Computed values

* S(11-20) slab [No. 148]: r2SCAN+rVV10 surface energy γ 0.18 J/m2
* GeV2O6 [No. 2]: Boltzmann equation in r2SCAN+U (remark: without scattering by spins) ratio of the largest to the smallest principal lattice thermal conductivity at room temperature in r2SCAN with a Hubbard U correction 2.86, r2SCAN+U phonon thermal conductivity at room temperature in the direction of poorest heat conduction 7.96 W/(m K), r2SCAN+U BTE lattice thermal conductivity κ_lat at room temperature, averaged over x, y and z 13.92 W/(m K)
* CaPdBi [No. 62]: r2SCAN+rVV10 cell volume per atom 23.8 Å³ per atom
* In2SbAs(001) slab [No. 122]: r2SCAN+rVV10 surface energy γ 0.75 J/m2